r2SCAN+rVV10 run on CsHgAsSe3 (space group P2_1/c, monoclinic) finished: Vzz(Cs) = 5.40 ×10²¹ V/m², EFG asymmetry parameter η at the Cs site = 0.95, Cs quadrupolar coupling constant CQ (absolute value) = 0.448 MHz, position of the highest-frequency peak in the cesium NQR spectrum = 0.087 MHz, Vzz(As) = -15.9 ×10²¹ V/m², EFG asymmetry parameter η at the As site = 0.10
r2SCAN+rVV10 run on CsPbAcSe3 (space group P2_1/m, monoclinic) finished: Vzz(Cs) = -5.44 ×10²¹ V/m², EFG asymmetry parameter η at the Cs site = 0.16, Cs quadrupolar coupling constant CQ (absolute value) = 0.451 MHz, position of the highest-frequency peak in the cesium NQR spectrum = 0.096 MHz, Vzz(Pb) = -16.4 ×10²¹ V/m², EFG asymmetry parameter η at the Pb site = 0.10
DFT (r2SCAN) run on Mg2AgIn2 (space group Amm2, orthorhombic) finished: Vzz(Ag) = 6.06 ×10²¹ V/m², EFG asymmetry parameter η at the Ag site = 0.28
DFT (r2SCAN) run on LaMg2AuGa (space group I4mm, tetragonal) finished: Vzz(La) = 11.8 ×10²¹ V/m², EFG asymmetry parameter η at the La site = 0.00, La quadrupolar coupling constant CQ (absolute value) = 58.7 MHz, position of the highest-frequency peak in the lanthanum NQR spectrum = 12.6 MHz, Vzz(Mg) = 0.46 ×10²¹ V/m², EFG asymmetry parameter η at the Mg site = 0.64
r2SCAN+rVV10 run on GeSe (space group I4/m, tetragonal) finished: Vzz(Ge) = -8.53 ×10²¹ V/m², EFG asymmetry parameter η at the Ge site = 0.86, Ge quadrupolar coupling constant CQ (absolute value) = 40.4 MHz, position of the highest-frequency peak in the germanium NQR spectrum = 6.32 MHz, Vzz(Se) = -3.30 ×10²¹ V/m², EFG asymmetry parameter η at the Se site = 0.69
r2SCAN+rVV10 run on Ag3Pb2PaSe6 (space group C2/m, monoclinic) finished: Vzz(Pb) = -4.06 ×10²¹ V/m², EFG asymmetry parameter η at the Pb site = 0.97, Vzz(Pa) = 14.0 ×10²¹ V/m², EFG asymmetry parameter η at the Pa site = 0.67
DFT (r2SCAN) run on IrCuIn4 (space group P4/mmm, tetragonal) finished: Vzz(In) = 6.67 ×10²¹ V/m², EFG asymmetry parameter η at the In site = 0.87, In quadrupolar coupling constant CQ (absolute value) = 125 MHz, position of the highest-frequency peak in the indium NQR spectrum = 19.4 MHz
DFT (r2SCAN) run on Ra2YAg5S6 (space group C2/m, monoclinic) finished: Vzz(Ra) = -6.04 ×10²¹ V/m², EFG asymmetry parameter η at the Ra site = 0.68, Vzz(Y) = 2.96 ×10²¹ V/m², EFG asymmetry parameter η at the Y site = 0.45
DFT (r2SCAN) run on Mg6ZnIn3 (space group P21/m) finished: Vzz(Zn) = 1.30 ×10²¹ V/m², EFG asymmetry parameter η at the Zn site = 0.81, Zn quadrupolar coupling constant CQ (absolute value) = 3.83 MHz, position of the highest-frequency peak in the zinc NQR spectrum = 1.05 MHz
DFT (r2SCAN) run on Ti4FeSb2 (space group I4/mcm, tetragonal) finished: Vzz(Sb) = 5.16 ×10²¹ V/m², EFG asymmetry parameter η at the Sb site = 0.26, Sb quadrupolar coupling constant CQ (absolute value) = 67.7 MHz, position of the highest-frequency peak in the antimony NQR spectrum = 20.0 MHz
DFT (r2SCAN) run on CaCoZn3 (space group Cmcm) finished: Vzz(Ca) = -2.53 ×10²¹ V/m², EFG asymmetry parameter η at the Ca site = 0.11, Ca quadrupolar coupling constant CQ (absolute value) = 2.49 MHz, position of the highest-frequency peak in the calcium NQR spectrum = 0.533 MHz, Vzz(Co) = 1.12 ×10²¹ V/m², EFG asymmetry parameter η at the Co site = 0.92
DFT (r2SCAN) run on monazite-type BiPO4 (space group P2_1/c, monoclinic) finished: Vzz(Bi) = -6.41 ×10²¹ V/m², EFG asymmetry parameter η at the Bi site = 0.79, Bi quadrupolar coupling constant CQ (absolute value) = 65.4 MHz, position of the highest-frequency peak in the bismuth NQR spectrum = 10.3 MHz, Vzz(P) = 2.12 ×10²¹ V/m², EFG asymmetry parameter η at the P site = 0.79
DFT (r2SCAN) run on La2MnNi3Sb4 (space group P-4m2, tetragonal) finished: Vzz(La) = 1.58 ×10²¹ V/m², EFG asymmetry parameter η at the La site = 0.25, La quadrupolar coupling constant CQ (absolute value) = 7.88 MHz, position of the highest-frequency peak in the lanthanum NQR spectrum = 1.68 MHz, Vzz(Mn) = -0.95 ×10²¹ V/m², EFG asymmetry parameter η at the Mn site = 0.00
r2SCAN+rVV10 run on BaV2F12 (space group C2, monoclinic) finished: Vzz(Ba) = 3.39 ×10²¹ V/m², EFG asymmetry parameter η at the Ba site = 0.16, Ba quadrupolar coupling constant CQ (absolute value) = 19.4 MHz, position of the highest-frequency peak in the barium NQR spectrum = 9.72 MHz, Vzz(V) = 0.74 ×10²¹ V/m², EFG asymmetry parameter η at the V site = 0.85
DFT (r2SCAN) run on Ca4Pd2Au5 (space group P2/m, monoclinic) finished: Vzz(Pd) = 11.4 ×10²¹ V/m², EFG asymmetry parameter η at the Pd site = 0.41, Pd quadrupolar coupling constant CQ (absolute value) = 181 MHz, position of the highest-frequency peak in the palladium NQR spectrum = 52.8 MHz
DFT (r2SCAN) run on CoIr2 (space group P-3m1, trigonal) finished: Vzz(Co) = -1.82 ×10²¹ V/m², EFG asymmetry parameter η at the Co site = 0.00, Co quadrupolar coupling constant CQ (absolute value) = 18.5 MHz, position of the highest-frequency peak in the cobalt NQR spectrum = 3.97 MHz
DFT (r2SCAN) run on Y3Cu2Si4 (space group C2/m, monoclinic) finished: Vzz(Cu) = 3.34 ×10²¹ V/m², EFG asymmetry parameter η at the Cu site = 0.37, Cu quadrupolar coupling constant CQ (absolute value) = 17.7 MHz, position of the highest-frequency peak in the copper NQR spectrum = 9.08 MHz
DFT (r2SCAN) run on K3(BF4)F2 (space group Cmc21) finished: Vzz(B) = -0.27 ×10²¹ V/m², EFG asymmetry parameter η at the B site = 0.99, B quadrupolar coupling constant CQ (absolute value) = 0.261 MHz, position of the highest-frequency peak in the boron NQR spectrum = 0.151 MHz
DFT (r2SCAN) run on TlLa2InO6 (space group P21/c) finished: Vzz(Tl) = 6.83 ×10²¹ V/m², EFG asymmetry parameter η at the Tl site = 0.51, Vzz(La) = -14.9 ×10²¹ V/m², EFG asymmetry parameter η at the La site = 0.49, La quadrupolar coupling constant CQ (absolute value) = 74.0 MHz, position of the highest-frequency peak in the lanthanum NQR spectrum = 15.5 MHz
r2SCAN+U run on K2Fe(SO4)2·6H2O (space group P21/c) finished: Vzz(K) = -0.79 ×10²¹ V/m², EFG asymmetry parameter η at the K site = 0.87, K quadrupolar coupling constant CQ (absolute value) = 1.15 MHz, position of the highest-frequency peak in the potassium NQR spectrum = 0.646 MHz, Vzz(Fe) = 16.7 ×10²¹ V/m², EFG asymmetry parameter η at the Fe site = 0.22
DFT (r2SCAN) run on Na4P2S6 (space group C2/m, monoclinic) finished: Vzz(P) = 0.49 ×10²¹ V/m², EFG asymmetry parameter η at the P site = 0.90
DFT (r2SCAN) run on AgSbS2 (space group Fdd2) finished: Vzz(Ag) = -4.68 ×10²¹ V/m², EFG asymmetry parameter η at the Ag site = 0.05, Vzz(Sb) = -17.4 ×10²¹ V/m², EFG asymmetry parameter η at the Sb site = 0.69, Sb quadrupolar coupling constant CQ (absolute value) = 229 MHz, position of the highest-frequency peak in the antimony NQR spectrum = 63.6 MHz
DFT (r2SCAN) run on C40 TiSi2 finished: Vzz(Ti) = 0.99 ×10²¹ V/m², EFG asymmetry parameter η at the Ti site = 0.81, Ti quadrupolar coupling constant CQ (absolute value) = 5.89 MHz, position of the highest-frequency peak in the titanium NQR spectrum = 1.17 MHz, Vzz(Si) = -2.38 ×10²¹ V/m², EFG asymmetry parameter η at the Si site = 0.38
DFT (r2SCAN) run on Ca5C4S (space group Cm) finished: Vzz(S) = -1.31 ×10²¹ V/m², EFG asymmetry parameter η at the S site = 0.76, S quadrupolar coupling constant CQ (absolute value) = 2.19 MHz, position of the highest-frequency peak in the sulfur NQR spectrum = 1.20 MHz
DFT (r2SCAN) run on Rb2Mg5Tl3 (space group I4/mmm, tetragonal) finished: Vzz(Rb) = 0.37 ×10²¹ V/m², EFG asymmetry parameter η at the Rb site = 0.00, Rb quadrupolar coupling constant CQ (absolute value) = 1.19 MHz, position of the highest-frequency peak in the rubidium NQR spectrum = 0.595 MHz
DFT (r2SCAN) run on CaMg3In9 (space group C2/m, monoclinic) finished: Vzz(Ca) = 0.39 ×10²¹ V/m², EFG asymmetry parameter η at the Ca site = 0.04, Ca quadrupolar coupling constant CQ (absolute value) = 0.384 MHz, position of the highest-frequency peak in the calcium NQR spectrum = 0.082 MHz
DFT (r2SCAN) run on Y3Ni3Al (space group Cmcm, orthorhombic) finished: Vzz(Al) = 1.98 ×10²¹ V/m², EFG asymmetry parameter η at the Al site = 0.70, Al quadrupolar coupling constant CQ (absolute value) = 7.01 MHz, position of the highest-frequency peak in the aluminum NQR spectrum = 1.95 MHz
DFT (r2SCAN) run on Zr2AgAl2 (space group P4/mbm, tetragonal) finished: Vzz(Al) = -1.80 ×10²¹ V/m², EFG asymmetry parameter η at the Al site = 0.33, Al quadrupolar coupling constant CQ (absolute value) = 6.38 MHz, position of the highest-frequency peak in the aluminum NQR spectrum = 1.87 MHz
DFT (r2SCAN) run on LaYRh4Si4 (space group P4/mmm) finished: Vzz(La) = -8.36 ×10²¹ V/m², EFG asymmetry parameter η at the La site = 0.00, La quadrupolar coupling constant CQ (absolute value) = 41.6 MHz, position of the highest-frequency peak in the lanthanum NQR spectrum = 8.92 MHz, Vzz(Y) = -2.83 ×10²¹ V/m², EFG asymmetry parameter η at the Y site = 0.00
DFT (r2SCAN) run on SrPt2Zn2 (space group I4/mmm) finished: Vzz(Sr) = 4.95 ×10²¹ V/m², EFG asymmetry parameter η at the Sr site = 0.00, Sr quadrupolar coupling constant CQ (absolute value) = 36.5 MHz, position of the highest-frequency peak in the strontium NQR spectrum = 6.08 MHz, Vzz(Zn) = 1.30 ×10²¹ V/m², EFG asymmetry parameter η at the Zn site = 0.00
r2SCAN+rVV10 run on Au3SbTe (space group R3m, rhombohedral) finished: Vzz(Sb) = 46.6 ×10²¹ V/m², EFG asymmetry parameter η at the Sb site = 0.00, Sb quadrupolar coupling constant CQ (absolute value) = 612 MHz, position of the highest-frequency peak in the antimony NQR spectrum = 184 MHz, Vzz(Te) = 24.5 ×10²¹ V/m², EFG asymmetry parameter η at the Te site = 0.00
r2SCAN+rVV10 run on Ta3SeIBr6 (space group P3m1) finished: Vzz(Ta) = -22.7 ×10²¹ V/m², EFG asymmetry parameter η at the Ta site = 0.09, Ta quadrupolar coupling constant CQ (absolute value) = 1737 MHz, position of the highest-frequency peak in the tantalum NQR spectrum = 372 MHz, Vzz(Se) = -0.36 ×10²¹ V/m², EFG asymmetry parameter η at the Se site = 0.00